DFT results

- amorphous InGaZnO4 (cooled at 270 K/ps), O atom (neighbours Zn at 1.85 Å (which has 3 O), In at 2.03 Å (4 O), In at 2.22 Å (6 O); 3.19 Å from the defect) at an O vacancy (charge +2; the missing O was bonded to 2 In and 1 Zn; nearest metals Zn at 2.0 Å, In at 2.0 Å, In at 2.6 Å, Ga at 3.1 Å and Ga at 3.2 Å), 1 eV broadening, energy scale calibrated to ZnO's measured peak: r2SCAN with half a core hole (remark: not checked against measurements; a learned potential made the glass) O K-edge XAS peak cross-section (1st of 3 peaks) 1.24 Mb, O K-edge XANES peak height (absolute cross section, 2nd of 3 peaks) 0.81 Mb, σ_abs at the 3rd of 3 O K-edge peaks 0.63 Mb
- amorphous In-Ga-Zn oxide (In:Ga:Zn = 1:4:1), O atom (neighbours Ga at 1.88 Å (which has 4 O), Ga at 1.95 Å (5 O), Ga at 1.95 Å (4 O); 3.85 Å from the defect) at an O vacancy (charge 0; the missing O was bonded to 2 Ga and 1 Zn; nearest metals Ga at 1.5 Å, Ga at 1.6 Å, Zn at 2.7 Å, Ga at 3.0 Å and Ga at 3.5 Å), 1 eV broadening, energy scale calibrated to ZnO's measured peak: r2SCAN with a full core hole (remark: not checked against measurements; a learned potential made the glass) O K-edge XAS peak cross-section (1st of 2 peaks) 1.47 Mb, O K-edge XANES peak height (absolute cross section, 2nd of 2 peaks) 0.37 Mb
- amorphous InGaO_x (In/Ga = 2/1), O atom (neighbours Ga at 2.08 Å (which has 5 O), In at 2.17 Å (4 O), In at 2.25 Å (5 O), In at 2.32 Å (6 O); 3.05 Å from the defect) at an O vacancy (charge +2; the missing O was bonded to 3 In; nearest metals In at 2.3 Å, In at 2.6 Å, Ga at 2.9 Å, In at 3.3 Å and Ga at 3.4 Å), broadening = 1 eV, energy calibrated to expt. ZnO peak: LAK with a full core hole on r2SCAN geometries (remark: not checked against measurements; a learned potential made the glass) O K-edge XAS peak cross-section (1st of 3 peaks) 0.77 Mb, O K-edge XANES peak height (absolute cross section, 2nd of 3 peaks) 0.75 Mb, σ_abs at the 3rd of 3 O K-edge peaks 0.81 Mb
- amorphous InGaO_x (In/Ga = 1/5), O atom (neighbours Ga at 1.83 Å (which has 4 O), Ga at 1.95 Å (5 O), Ga at 2.00 Å (4 O), In at 2.62 Å (6 O)), pristine, quenched model 5, 1 eV broadening, energies calibrated against the measured ZnO peak: LAK with a full core hole on r2SCAN geometries (remark: not checked against measurements; a learned potential made the glass) O K-edge XAS peak cross-section (1st of 3 peaks) 1.18 Mb, O K-edge XANES peak height (absolute cross section, 2nd of 3 peaks) 0.61 Mb, σ_abs at the 3rd of 3 O K-edge peaks 0.58 Mb
- amorphous indium gallium zinc oxide with an atomic ratio of In:Ga:Zn = 2:1:1, O atom (neighbours Zn at 1.87 Å (which has 4 O), Ga at 1.95 Å (5 O), Zn at 2.07 Å (4 O), In at 2.28 Å (5 O); 2.17 Å from the defect) at an O vacancy (charge +2; the missing O was bonded to 1 In, 1 Ga and 2 Zn; nearest metals Zn at 1.9 Å, Ga at 2.0 Å, In at 2.0 Å, Zn at 2.7 Å and Zn at 3.7 Å), broadening = 1 eV, energy calibrated to expt. ZnO peak: r2SCAN with half a core hole (remark: not checked against measurements; a learned potential made the glass; includes a lasting rearrangement of the glass) O K-edge XAS peak cross-section (1st of 3 peaks) 1.19 Mb, O K-edge XANES peak height (absolute cross section, 2nd of 3 peaks) 0.61 Mb, σ_abs at the 3rd of 3 O K-edge peaks 0.52 Mb
- amorphous In-Zn oxide (In:Zn = 1:2), O atom (neighbours Zn at 1.95 Å (which has 4 O), Zn at 1.97 Å (4 O), In at 2.17 Å (5 O), In at 2.48 Å (6 O)), defect-free, quenched sample 6, 1 eV broadening, energy scale calibrated to ZnO's measured peak: LAK with a full core hole on r2SCAN geometries (remark: not checked against measurements; a learned potential made the glass) O K-edge XAS peak cross-section (1st of 2 peaks) 0.82 Mb, O K-edge XANES peak height (absolute cross section, 2nd of 2 peaks) 0.76 Mb
- amorphous InZnO_x (In/Zn = 2/1), O atom (neighbours In at 2.09 Å (which has 4 O), In at 2.15 Å (6 O), In at 2.16 Å (3 O); 2.3 Å from the defect) at an O vacancy (charge 0; the missing O was bonded to 2 In and 2 Zn; nearest metals In at 1.7 Å, Zn at 2.2 Å, In at 2.4 Å, Zn at 2.6 Å and Zn at 3.3 Å), broadening = 1 eV, energy calibrated to expt. ZnO peak: LAK with a full core hole on r2SCAN geometries (remark: not checked against measurements; a learned potential made the glass) O K-edge XAS peak cross-section (1st of 3 peaks) 1.08 Mb, O K-edge XANES peak height (absolute cross section, 2nd of 3 peaks) 0.56 Mb, σ_abs at the 3rd of 3 O K-edge peaks 0.50 Mb
- amorphous Ga-Zn oxide (Ga:Zn = 1:1), O atom (neighbours Ga at 1.85 Å (which has 5 O), Ga at 1.97 Å (5 O), Zn at 2.00 Å (5 O)), defect-free, quenched sample 5, 1 eV broadening, energy scale calibrated to ZnO's measured peak: LAK with a full core hole on r2SCAN geometries (remark: not checked against measurements; a learned potential made the glass) O K-edge XAS peak cross-section (1st of 3 peaks) 0.95 Mb, O K-edge XANES peak height (absolute cross section, 2nd of 3 peaks) 0.73 Mb, σ_abs at the 3rd of 3 O K-edge peaks 0.41 Mb
- amorphous InZnO_x (In/Zn = 1/5), O atom (neighbours In at 2.01 Å (which has 4 O), Zn at 2.01 Å (4 O), Zn at 2.12 Å (4 O), Zn at 2.27 Å (4 O); 2.29 Å from the defect) at an O vacancy (charge 0; the missing O was bonded to 1 In and 3 Zn; nearest metals Zn at 1.7 Å, Zn at 1.9 Å, Zn at 2.0 Å, In at 2.6 Å and Zn at 3.1 Å), broadening = 1 eV, energy calibrated to expt. ZnO peak: r2SCAN with half a core hole (remark: not checked against measurements; a learned potential made the glass; it may ionize in a larger cell) O K-edge XAS peak cross-section (1st of 4 peaks) 0.58 Mb, O K-edge XANES peak height (absolute cross section, 2nd of 4 peaks) 0.95 Mb, σ_abs at the 3rd of 4 O K-edge peaks 0.88 Mb, σ_abs at the 4th of 4 O K-edge maxima 0.82 Mb